Simulation summary

Within DFT-r2SCAN, Ba3Mg in Cmcm is found to have a per-atom electron population of the occupied Ba(5p) states of 6.0 and a barium 5p band centre (filled states only, Fermi level at zero) of -14.62 eV.
Within r2SCAN+U, tetragonal strontium chromite is found to have a per-atom electron population of the occupied Cr(3d) states of 4.0, a chromium 3d band centre (filled states only, Fermi level at zero) of -3.54 eV, a per-atom electron population of the occupied O(2p) states of 5.0 and an oxygen 2p band centre (filled states only, Fermi level at zero) of -3.13 eV.
YScAl2 in Fm-3m was studied in DFT-r2SCAN, where its per-atom electron population of the occupied Y(4d) states equals 2.5, its yttrium 4d band centre (filled states only, Fermi level at zero) equals -2.36 eV, its per-atom electron population of the occupied Sc(3d) states equals 1.8, its scandium 3d band centre (filled states only, Fermi level at zero) equals -1.70 eV, its per-atom electron population of the occupied Al(3p) states equals 2.2 and its aluminum 3p band centre (filled states only, Fermi level at zero) equals -2.49 eV.
Within DFT-r2SCAN, In5Sn2Bi in Pbam is found to have a per-atom electron population of the occupied In(5s) states of 1.4, an indium 5s band centre (filled states only, Fermi level at zero) of -4.62 eV, a per-atom electron population of the occupied In(5p) states of 1.6, a per-atom electron population of the occupied Sn(5s) states of 1.4, a tin 5s band centre (filled states only, Fermi level at zero) of -6.90 eV and a per-atom electron population of the occupied Sn(5p) states of 2.5.
LaIr2In5 in Immm was studied in DFT-r2SCAN, where its per-atom electron population of the occupied In(5s) states equals 1.0, its indium 5s band centre (filled states only, Fermi level at zero) equals -5.98 eV, its per-atom electron population of the occupied In(5p) states equals 2.0 and its indium 5p band centre (filled states only, Fermi level at zero) equals -3.49 eV.
Within DFT-r2SCAN, HgAs2O6 in P-31m is found to have a per-atom electron population of the occupied Hg(5d) states of 9.9, a DOS-weighted average of E − E_VBM over occupied Hg 5d states of -4.27 eV, a per-atom electron population of the occupied As(4s) states of 0.7, a DOS-weighted average of E − E_VBM over occupied As 4s states of -9.85 eV, a per-atom electron population of the occupied As(4p) states of 1.2 and a DOS-weighted average of E − E_VBM over occupied As 4p states of -5.65 eV.
In3SBr7 in P3m1 was studied in r2SCAN+rVV10, where its per-atom electron population of the occupied In(5s) states equals 0.9, its DOS-weighted average of E − E_VBM over occupied In 5s states equals -5.34 eV, its per-atom electron population of the occupied In(5p) states equals 1.5, its per-atom electron population of the occupied S(3p) states equals 4.6, its DOS-weighted average of E − E_VBM over occupied S 3p states equals -1.30 eV and its per-atom electron population of the occupied Br(4p) states equals 5.3.
Within DFT-r2SCAN, UTcC2 in Pnma is found to have a per-atom electron population of the occupied U(6d) states of 2.7, a per-atom electron population of the occupied U(5f) states of 2.8, a uranium 5f band centre (filled states only, Fermi level at zero) of -1.34 eV, a per-atom electron population of the occupied Tc(4d) states of 5.7, a technetium 4d band centre (filled states only, Fermi level at zero) of -3.69 eV and a per-atom electron population of the occupied C(2p) states of 2.9.
Within DFT-r2SCAN, Ba3SrZn4 in P4/mmm is found to have a per-atom electron population of the occupied Ba(5p) states of 6.0, a barium 5p band centre (filled states only, Fermi level at zero) of -14.06 eV, a per-atom electron population of the occupied Zn(3d) states of 10 and a zinc 3d band centre (filled states only, Fermi level at zero) of -7.19 eV.
Ti3Ru4In in R-3m was studied in DFT-r2SCAN, where its per-atom electron population of the occupied In(5p) states equals 2.3 and its indium 5p band centre (filled states only, Fermi level at zero) equals -3.21 eV.
Within DFT-r2SCAN, La2Zn2Ga in C2/m is found to have a per-atom electron population of the occupied Ga(4s) states of 1.3, a gallium 4s band centre (filled states only, Fermi level at zero) of -6.17 eV, a per-atom electron population of the occupied Ga(4p) states of 2.7 and a gallium 4p band centre (filled states only, Fermi level at zero) of -1.76 eV.
Within DFT-r2SCAN, VMn6Ge in P4/mmm is found to have a per-atom electron population of the occupied Ge(4p) states of 3.7 and a germanium 4p band centre (filled states only, Fermi level at zero) of -3.90 eV.